Q: What does r2SCAN+rVV10 give for a Si atom (in C4H13N2Si; bonded to H and 2 N, and to O of the surface) of the adsorbed product of the step O-H* + SiH(NMe2)3 → O-SiH(NMe2)2* + HNMe2 on amorphous SiO2 surface at a coverage of 4.1 OH per nm² (θ = 0.69 nm⁻²) (remark: one small patch, and a learned potential made the glass; the surface is metastable, as it has a lower form; the product may have lower forms)?
A: The internuclear distance of the silicon-hydrogen bond is 1.48 Å, the smallest bonded Si–N distance is 1.69 Å, the longest Si–N bond length is 1.76 Å, the Si(adsorbate)-O(surface) bond distance is 1.64 Å and the z coordinate relative to the highest non-hydrogen atom of the slab without adsorbate is -0.2 Å.

Task: estimate the HSE06 on r2SCAN geometries result for a Ga atom (neighbours O at 1.85, 1.88 and 1.90 Å; H at 1.53 Å; nearest metal Ga at 2.97 Å; 1.53 Å from the defect) at interstitial H (charge -1; as H on metal; nearest metals Ga at 1.5 Å, In at 3.0 Å, Ga at 3.2 Å, Ga at 3.4 Å and Ga at 3.5 Å) in low-density a-InGaZnO4 model with ρ = 4.75 g·cm⁻³ (remark: such values missed their lab check; a learned potential made the glass; usually not the lowest form at this charge).
Answer: ⁷¹Ga quadrupolar coupling constant C_Q -32.3 MHz and quadrupolar asymmetry 0.28

Task: estimate the r2SCAN+rVV10 result for the band of the Mo-O stretch of O bonded to Mo and Si (mixed with the Si-O stretch of O bonded to Mo and Si; motion of the slab's own bonds; one mode per cell) at the reacting site after the step O-H* + MoO2Cl2 → O-MoO2Cl* + HCl on OH/H-terminated Si(100)-(2×1) (one of each per dimer, all OH on the same side of the dimer row) (cell covering 1.2 square nanometres) (remark: not checked against measurements; this method's intensities are noisy on Si and Ge, and weak ones by twofold or more; the product may have lower forms).
Answer: IIR per cell (E ⊥ surface) 0.4 km/mol

Task: estimate the r2SCAN+rVV10 result for a free-standing (001) film of 6 cation layers cut from tetragonal (P42/nmc) HfO2 (indexed on a 3.6 × 3.6 × 5.2 Å cell, with 2 HCl taken up on each face per 25 Å² cell) (remark: the same calculation in HSE06 missed its lab check; sensitive to the arrangement of H; the k-mesh can miss a band edge).
Answer: mean bulk-based ionization potential (IP) of the top and bottom surfaces 9.20 eV

Q: What does r2SCAN ΔSCF on r2SCAN+rVV10 geometries give for an O atom (bonded to S, and to Mo of the surface; one of 2 alike) of intact adsorbed MeSO3H on pristine Mo(110) (θ = 0.89 nm⁻²) (remark: not checked against measurements; at best metastable, as a reacted form is lower)?
A: The core-level O 1s binding-energy shift (relative to O bonded to S in gaseous MeSO3H, after adding the adsorbate-free surface's work function) is -0.61 eV, the initial-state part of the O 1s shift (relative to O bonded to S in gaseous MeSO3H, after adding the adsorbate-free surface's work function) is 2.27 eV and the final-state (screening) part of the O 1s shift (relative to O bonded to S in gaseous MeSO3H, after adding the adsorbate-free surface's work function) is -2.88 eV.